DFT results

ordered Zr0.5Ti0.5Se2, two-dimensional structure, biaxially strained in plane by +0.8%; GGA-PBE; work function: 5.4 eV
ordered Hf0.5Zr0.5SbI0.5Cl0.5, two-dimensional structure; optB88-vdW; work function: 4.7 eV
TiWS2Se2, sheet; PBE+rVV10L; work function: 5.8 eV
VS2, sheet, +0.75% uniaxial strain in its plane, at right angles to a shortest lattice vector; GGA-PBEsol; work function: 5.5 eV
PdTiMoSe6, two-dimensional structure, biaxially strained in plane by +1.2%; vdW-DF-cx (remark: doubtful); work function: 5.5 eV
In2Te3, two-dimensional structure; r²SCAN+D3(BJ); work function: 5.5 eV
SnSSe, two-dimensional structure, using the WSSe cell parameters; HSE (remark: doubtful: this k-mesh is coarse for a metal); work function: 5.6 eV
GeSb2S4, two-dimensional structure, using the GeSb2Se4 cell parameters; r²SCAN (remark: doubtful); work function: 5.4 eV
CuO, two-dimensional structure; GGA-PBE; work function: 5.0 eV
WVSSe3, two-dimensional structure, using the WMoSSe3 cell parameters; RPBE+SOC (remark: doubtful); work function: 5.1 eV
TaWSe4, two-dimensional structure; r²SCAN; work function: 5.4 eV
NbSe2, two-dimensional structure; GGA-PBEsol; work function: 5.6 eV
CoSb2Te4, two-dimensional structure; GGA-PBEsol; work function: 4.1 eV
TaS2, sheet, +0.8% biaxial strain in its plane; r²SCAN; work function: 6.1 eV
FeBr2, two-dimensional structure; rSCAN; work function: 5.1 eV
Au2Te2Se, sheet; DFT-LDA; work function: 4.9 eV
WNbTe4, two-dimensional structure, biaxially strained in plane by +1%; GGA-PBE; work function: 4.9 eV
NbSSe, two-dimensional structure, in-plane uniaxial ε = +3%, ⊥ shortest lattice translation; r²SCAN (remark: doubtful); work function: 5.8 eV
SnIn2Se4, sheet; rev-vdW-DF2; work function: 5.5 eV
VSnSe3S, two-dimensional structure, biaxially strained in plane by +1.6%; GGA-PBE; work function: 5.5 eV
InSbTe3, two-dimensional structure, using the BiSbTe3 cell parameters; RPBE; work function: 5.0 eV
MnPTe3, two-dimensional structure; HSE (remark: doubtful: this k-mesh is coarse for a metal); work function: 4.9 eV
TaWS2Te2, two-dimensional structure; DFT-LDA (remark: doubtful); work function: 5.8 eV
MoTe2, two-dimensional structure, biaxially strained in plane by +6%; GGA-PBE; work function: 4.7 eV